According to CHGNet 0.3.0 (machine-learned potential), NbSnO4 in P2_13, no. 198 has a volume of 17.5 Å³/atom.
At the PET-OMat-S (machine-learned potential) level, LaPdIn2Si in Imm2, no. 44 shows a volume of 22.6 Å³/atom.
According to r2SCAN-L, VAg in P4/nmm, no. 129 (at 16 GPa) has a volume of 14.3 Å³/atom.
At the LDA level, Zn4SnGeO8 in C2/m, no. 12 shows a volume of 10.7 Å³/atom.